Computed values

Compound, Symmetry, System, Method, Remark, Result
ordered In0.75Al0.25As, No. 215, "Ta interstitial (Ta_i), an ordered alloy", r²SCAN+rVV10 with HSE06 band edges, a lower state may be missing; a charge may not be stable; a further charge may be stable, max. stable charge state q 5 e
gaseous Ti(OiPr)2⁻, -, "doublet, anion of: diisopropoxotitanium", PBE0-D3(BJ)//ωB97X-D3(BJ), -, ΔE_elec (quartet − doublet) 0.37 eV
fluorinated silicate glass (SiOF) containing 7 at.% F (Si36F8O68 cell), -, "one He atom, at one cell's lowest site, centred 3.12 Å from the nearest atom of the undisturbed glass, closest contact He to O 3.14 Å, at rest", r²SCAN+rVV10, the glass is a bond-switching model, highest harmonic vibrational wavenumber of the guest in the rigid glass 90 cm⁻¹; 2nd highest harmonic frequency from the guest-only partial Hessian 60 cm⁻¹
bare amorphous InGaZnO4, -, "surface Zn atom (bonded to 3 O, and to Cl of the adsorbate; 1.7 Å below the adsorbate-free surface's top heavy atom) beside intact adsorbed HfCl4, coverage 0.86 per nm²", HSE06 ΔSCF on r²SCAN+rVV10 geometries, "its lab check passed, but had no case like this; one small patch, and a learned potential made the glass; its calibration, in a metal, may not carry over", "Zn 2p3/2 BE (vs. E_vac of the adsorbate-free surface, one-point calibration to experiment) 1027.90 eV"
a-Al2O3, -, one He atom, transition-state theory on r²SCAN+rVV10, not checked against measurements; a learned potential made the glass; uncertain by an order of magnitude or more; a real film may be far more permeable, "log10 of the permeation coefficient in mol/(m·s·Pa) (low-pressure limit, 25 °C, median of 5 cells) -40.6; log10 of the permeation coefficient in mol/(m·s·Pa) (low-pressure limit, 200 °C, median of 5 cells) -30.6; log10 of the permeation coefficient in mol/(m·s·Pa) (low-pressure limit, 400 °C, median of 5 cells) -25.6"
second transition state in the aqueous cleavage of the Si-O bond of Si(OH)2-O in the ring Si(OH)2O(Si(OH)2O) (a cluster model of strained SiO2) by HF with H3O⁺, -, "3 further explicit waters, etchant at 1 mol/L, its parts already together, associative path; at this point: Si-O breaks and 3 H transfers", B3LYP-D4/C-PCM, a structure keeps a stray imaginary mode, distance between the central Si and the leaving O 2.001 Å; absolute value of the imaginary frequency 491 cm⁻¹
germanium, -, "O at a substitutional site (O_Ge), at the measured lattice, charge -2, atom: Ge with 4 Ge at 2.48 to 3.19 Å and 1 O at 3.01 Å, 2.0 Å from the defect", r²SCAN ΔSCF, such values missed their lab check; one k-point can split like atoms by about 0.3 eV, initial-state contribution to the Ge 2p core-level shift relative to the perfect crystal -1.17 eV; final-state term of the Ge 2p CLS (referenced to the defect-free bulk) -0.01 eV
w-BeO:Zn with Zn at 8.33% of cation sites, -, "stress-free, one quasi-random Be44Zn4O48 cell, single domain", DFT (r2SCAN), not checked against measurements, "piezoelectric modulus e33 0.36 C/m2; piezoelectric modulus e31 -0.21 C/m2; piezoelectric modulus e15 -0.07 C/m2; piezoelectric stress constant e31,f of a clamped thin film -0.29 C/m2"
IrAl, Pm-3m, "randomly placed Al vacancies, 11.8 per 100 lattice sites, or 24% of the Al sites", DFT (PBEsol), -, "RMS atomic displacement from lattice sites 0.11 Å; largest principal strain against the perfect crystal at equal volume (in any cell, uncertain by up to 2 points) 0.4 %"
"β-Si3N4(0001) with surface densities of 6.0 nm⁻² NH2 and 6.0 nm⁻² NH, following replacement of 2.0 nm⁻² NH2 with Br", -, "reaction NH2(surface) + HBr(g) → Br(surface) + NH3(g), 1.50 nm² cell", r²SCAN+rVV10, not checked against measurements, mean ΔE_rxn from zero up to this coverage -0.44 eV; average reaction energy from 0.7 per nm² to this coverage -0.45 eV
α-quartz silicon dioxide, No. 154, "P–As complex (P_Si–As_Si), charge +1, spin 1/2, about C1 symmetry, nucleus: As with 4 O at 1.72 to 2.01 Å, part of the defect and with the most spin", PBEsol on HSE06 geometries, this charge is never the stable one; the isotropic part lacks core polarization; in a test radical the isotropic part was over 25% off the all-electron value, "Fermi contact hyperfine constant of ⁷⁵As 4277 MHz; b(⁷⁵As) (anisotropic hf term, A∥ = a + 2b) 74.1 MHz"
a Ga dangling bond (backed by two As and one O) with added F near the interface of Al2O3 on cation-terminated In0.5Ga0.5As(001), -, "0.3 Å into the In0.5Ga0.5As from interface 2, the lower cation-terminated (001) face of In0.5Ga0.5As against Al2O3", hybrid DFT (HSE06), one site in one model; the passivant also bonds to other atoms, "net spin polarization N↑ − N↓ in charge state 0 0.00 μB; d(F–Ga), shortest bond of the F atom, q = 0 1.866 Å; net atomic charge on the F atom from IAO population analysis, charge state 0 -0.50 e"
amorphous SiO2 sandwiched between Mo(110) electrodes with 1.8 additional O atoms/nm², -, Mo atom (bonded to 10 Mo at 2.59 to 3.15 Å; in the electrode's outer plane) in a stack, PBEsol ΔSCF on r²SCAN geometries, "atoms' shifts narrowly missed their lab check; one small model of the interface; the stack has a lower, rebuilt form", "Mo 3d5/2 BE (vs. E_F, calibrated to one measured line) 227.89 eV; ΔE_B(Mo 3d) relative to the mean line inside the electrode -0.24 eV; initial-state contribution to the Mo 3d core-level shift relative to the mean line inside the electrode -0.12 eV; Mo 3d final-state shift (screening part only) relative to the electrode-interior mean -0.12 eV"
amorphous In-Ga-O with In:Ga = 3:1, -, "O atom (neighbours Ga at 1.92 Å (which has 5 O), Ga at 1.95 Å (5 O), In at 2.11 Å (5 O)), defect-free, quenched sample 1, 1 eV broadening, energy scale calibrated to ZnO's measured peak", r²SCAN with a full core hole, not checked against measurements; a learned potential made the glass, "maximum cross-section σ_max of the 1st of 3 O K-edge absorption peaks 0.99 Mb; X-ray absorption cross-section σ at the 2nd of 3 O K-edge peaks 0.53 Mb; O K-edge XAS peak height (absolute cross section, 3rd of 3 peaks) 0.73 Mb"
an isolated pair of neutral B and Ge atoms, -, "lowest electronic state found, relative to the separate atoms", scalar-relativistic CCSD(T), not checked against measurements, interaction energy at a separation of 0.35 Å 927.7 eV; interaction energy at a separation of 0.4 Å 672.9 eV; interaction energy at a separation of 0.45 Å 488.3 eV; interaction energy at a separation of 0.5 Å 355.2 eV; interaction energy at a separation of 0.6 Å 195.4 eV; interaction energy at a separation of 0.7 Å 114.5 eV
the reaction CHCCC* → CHC* + C2* on Ru(0001), -, -, rev-vdW-DF2, not checked against measurements, "energy change of the surface reaction, each species adsorbed on its own -0.20 eV"
silicon, -, "N–Sn complex (N_i–Sn_Si), charge -1, atom: N with 3 Si at 1.74 to 1.76 Å, part of the defect", PBEsol ΔSCF on r²SCAN geometries, such values missed their lab check; one k-point can split like atoms by about 0.3 eV, N 1s core-level shift with respect to N_Si in the -1 charge state -0.31 eV
CH3CH* dissociation to CH3* + CH* on Si-terminated WSi2(112) (tetragonal phase), -, -, rev-vdW-DF2, not checked against measurements; the surface itself rearranges, "energy change of the surface reaction, each species adsorbed on its own -0.79 eV"
intermediate in the aqueous cleavage of the Si-Si bond of Si(OH)3-SiH3 (a cluster model of silicon) by HF2⁻, -, "4 further explicit waters, etchant at 1 mol/L, associative path; at this point: adduct", B3LYP-D4/C-PCM, -, Si-Si bond distance (bond to the leaving group) 2.354 Å; Si–F bond distance (new bond) 1.765 Å; ∠(new ligand–central atom–leaving group) 87 degrees
Ti–N bond breaking by HF(aq) aided by H3O⁺(aq) at an oxidized titanium nitride surface (cluster model: Ti(OH)3-NHTi(OH)3), -, "3 further explicit waters, etchant at 1 mol/L, its parts already together, a path on which the metal first binds the new group", PBE0-D3(BJ)/SMD//B3LYP-D4, "this method missed its lab check; the change with temperature is unreliable; the metal has fewer neighbors than in many solids, so may react far more easily than its film; the metal may hold too few waters; ωB97M-V's barriers on metals are below measured ones; forms with a further bridge, which can be much lower, were left out", per-bond log10 TST rate (rate in s⁻¹) for 1 M preassociated etchant at T = 80 °C 10.0
Mo(CO)6 adsorbed on O-precovered Mo(110) with 4.6 O atoms per nm², -, 1.75 nm² cell, rev-vdW-DF2, this method missed its lab check on clean surfaces, "adsorption energy, with more negative values meaning stronger binding -4.20 eV; ΔE_ads relative to the clean surface (positive = weaker adsorption) 0.49 eV"
gaseous Zn(OtBu), -, name: (tert-butoxo)zinc, CCSD(T)//ωB97X-D3(BJ), not checked against measurements; the ion is at best metastable, adiabatic IE 7.95 eV
Al(CH3CH(CH2)CH3) adsorbate on Al3Sc(111) with mixed Al/Sc termination, -, -, rev-vdW-DF2, -, shortest bond between an Al atom of the adsorbate and an Al atom of the surface 2.58 Å; d(Al–C) in the adsorbate 1.99 Å; longest carbon-carbon bond length in the adsorbate 1.54 Å
bare Cu(111), -, "reaction [C2F3O2]* + HfCp(NMe2)3 → NMe2* + [C2F3O2]Hf(C5H5)(NMe2)2* (HfCp(NMe2)3 = (cyclopentadienyl)tris(dimethylamido)hafnium) at a full inhibitor layer of CF3COOH (bound by CF3COOH → C2O2F3* + ½ H2; 6.1 per nm²), less one molecule per cell,, 1.48 nm² cell", rev-vdW-DF2//r²SCAN+rVV10, not checked against measurements, E(adsorbed products) − E(separated reactants) -1.05 eV